DFT results

PET-MAD-S 1.6 (machine-learned potential) gives Cd substituting for In in CuIn (P63/mmc) (1 in 12) a ΔE<sub>sub</sub> of 0.1 eV. DFT (PBEsol) predicts that Lu replacing Sr (Lu<sub>Sr</sub>) in SrCeI<sub>4</sub> (C2/c, no. 15) (site fraction 1/4) has a ΔE<sub>sub</sub> of 2.8 eV. r2SCAN meta-GGA predicts that Ge replacing Bi (Ge<sub>Bi</sub>) (site 3 of 4) in bismuth monobromide (P-1, no. 2) (site fraction 1/16) (remark: doubtful: it includes the strain energy of another functional's geometry) has a ΔE<sub>sub</sub> of 1.2 eV. HSE06 hybrid DFT predicts that Si replacing Ga (Si<sub>Ga</sub>) (site 1 of 6) in Ga<sub>2</sub>NP (Cm, no. 8) (site fraction 1/12) has a ΔE<sub>sub</sub> of 0.8 eV. HSE06 hybrid DFT gives Bi substituting for Ag in delafossite AgInO2 (R-3m) (1 in 7) (remark: doubtful: it includes the strain energy of another functional's geometry) a ΔE<sub>sub</sub> of 0.7 eV. SevenNet-l3i5 (machine-learned potential) gives B replacing Be (B<sub>Be</sub>) in Be<sub>2</sub>Ge<sub>2</sub>P<sub>3</sub>As (C2, no. 5) (site fraction 1/8) a ΔE<sub>sub</sub> of 0.6 eV. r2SCAN meta-GGA predicts that Zn replacing Pd (Zn<sub>Pd</sub>) (site 2 of 3) in IrPd<sub>5</sub> (P-6m2, no. 187) (site fraction 1/45) has a ΔE<sub>sub</sub> of -1.6 eV. r2SCAN+rVV10 gives Nb replacing W (Nb<sub>W</sub>) in triclinic copper tungstate (site fraction 1/4) (remark: not the ground state; doubtful: it includes the strain energy of another functional's geometry) a ΔE<sub>sub</sub> of -0.3 eV. PET-MAD-S 1.6+D3(BJ) (machine-learned potential) gives S replacing P (S<sub>P</sub>) in InGaPSb (P3m1, no. 156) (site fraction 1/9) a ΔE<sub>sub</sub> of -0.4 eV. SevenNet-l3i5 (machine-learned potential) gives As replacing S (As<sub>S</sub>) in Cd<sub>4</sub>SSe<sub>3</sub> (Pmm2, no. 25) (site fraction 1/4) a ΔE<sub>sub</sub> of 1.6 eV. PET-OMat-S (machine-learned potential) gives Co replacing Cu (Co<sub>Cu</sub>) in Y<sub>3</sub>Cu<sub>4</sub>Si<sub>4</sub> (C2/m, no. 12) (site fraction 1/12) a ΔE<sub>sub</sub> of 0.0 eV. r2SCAN meta-GGA gives Pt replacing Pd (Pt<sub>Pd</sub>) in Pd<sub>2</sub>NiZn (Fm-3m, no. 225) (site fraction 1/16) (remark: doubtful: the cells may be in different spin or electronic states, so their differences needn't come from the stated change) a ΔE<sub>sub</sub> of -0.4 eV. r2SCAN meta-GGA gives Ge replacing Ir (Ge<sub>Ir</sub>) in IrSn (P-3m1, no. 164) (site fraction 1/18) (remark: doubtful) a ΔE<sub>sub</sub> of 0.8 eV. MACE-MPA-0 (machine-learned potential) predicts that Ta substituting for Mo in MoPd6Al (P4/mmm) (1 in 4) has a ΔE<sub>sub</sub> of -2.0 eV. BEEF-vdW gives Pt replacing Pd (Pt<sub>Pd</sub>) (11-fold site) in Pd<sub>5</sub>AuAs (P4/mmm, no. 123) (site fraction 1/20) (remark: doubtful: it includes the strain energy of another functional's geometry) a ΔE<sub>sub</sub> of 0.2 eV. r2SCAN+SOC predicts that Ag substituting for Au in Mg2YAu2 (I4/mmm) (1 in 10) (remark: doubtful: it includes the strain energy of another functional's geometry) has a ΔE<sub>sub</sub> of 1.2 eV. TM predicts that Pt substituting for Cu in stannite Cu2HgGeS4 (I-42m) (1 in 8) (remark: doubtful: it includes the strain energy of another functional's geometry) has a ΔE<sub>sub</sub> of 1.7 eV. HSE06 hybrid DFT predicts that Ag replacing Rh (Ag<sub>Rh</sub>) in TaNbMoRh (F-43m, no. 216) (site fraction 1/8) (remark: doubtful: it includes the strain energy of another functional's geometry) has a ΔE<sub>sub</sub> of 2.3 eV. r2SCAN meta-GGA gives Ca replacing La (Ca<sub>La</sub>) in La<sub>2</sub>Rh<sub>3</sub>AuSb<sub>4</sub> (C222, no. 21) (site fraction 1/6) a ΔE<sub>sub</sub> of 1.2 eV. r2SCAN meta-GGA gives Pt substituting for Ni in Ni3Si (P63/mmc) (1 in 18) a ΔE<sub>sub</sub> of 0.2 eV. N12 gives Zr replacing W (Zr<sub>W</sub>) in WCoPt<sub>2</sub> (I4/mmm, no. 139) (site fraction 1/9) (remark: doubtful: it includes the strain energy of another functional's geometry) a ΔE<sub>sub</sub> of -2.4 eV. r2SCAN meta-GGA predicts that Sb replacing Se (Sb<sub>Se</sub>) (site 4 of 4) in BeZn<sub>3</sub>Se<sub>4</sub> (R3m, no. 160) (site fraction 1/16) has a ΔE<sub>sub</sub> of 2.9 eV. DFT (PBEsol) gives In substituting for Fe in cubic BaFeO3 (Pm-3m) (1 in 8) a ΔE<sub>sub</sub> of -0.1 eV. HSE06 hybrid DFT predicts that La substituting for Ba (site 2 of 2) in BaGaGe (P63/mmc) (1 in 12) has a ΔE<sub>sub</sub> of -0.6 eV. r2SCAN+rVV10 gives Li replacing Si (Li<sub>Si</sub>) in Hf<sub>5</sub>Si<sub>3</sub> (P6<sub>3</sub>/mcm, no. 193) (site fraction 1/12) (remark: doubtful: it includes the strain energy of another functional's geometry) a ΔE<sub>sub</sub> of 3.4 eV. r2SCAN meta-GGA predicts that Rh substituting for Co in CoPt3 (Pm-3m) (1 in 8) (remark: doubtful) has a ΔE<sub>sub</sub> of 0.5 eV. MACE-MPA-0 (machine-learned potential) gives Pb replacing Bi (Pb<sub>Bi</sub>) (3-fold site) in Bi<sub>2</sub>OS<sub>2</sub> (Cmc2<sub>1</sub>, no. 36) (site fraction 1/12) a ΔE<sub>sub</sub> of -0.3 eV. r2SCAN+SOC predicts that Ti replacing Nb (Ti<sub>Nb</sub>) in NbVSb<sub>4</sub> (Cm, no. 8) (site fraction 1/6) (remark: doubtful: it includes the strain energy of another functional's geometry) has a ΔE<sub>sub</sub> of -0.2 eV. SevenNet-l3i5 (machine-learned potential) gives Mg replacing Mn (Mg<sub>Mn</sub>) in TiMn<sub>2</sub> (Fd-3m, no. 227) (site fraction 1/16) a ΔE<sub>sub</sub> of 1.8 eV. PET-OMAD-S (machine-learned potential) gives P replacing vanadium (P<sub>V</sub>) in zircon-type scandium vanadate (site fraction 1/6) a ΔE<sub>sub</sub> of 0.0 eV. DFT (PBEsol) predicts that Ta replacing Hf (Ta<sub>Hf</sub>) in Hf<sub>2</sub>Zr<sub>3</sub>Sb<sub>3</sub> (P6<sub>3</sub>/mcm, no. 193) (site fraction 1/8) has a ΔE<sub>sub</sub> of 0.8 eV. r2SCAN+SOC gives Ge substituting for As (site 1 of 2) in La5As4Sb (Immm) (1 in 12) (remark: doubtful: it includes the strain energy of another functional's geometry) a ΔE<sub>sub</sub> of 2.4 eV.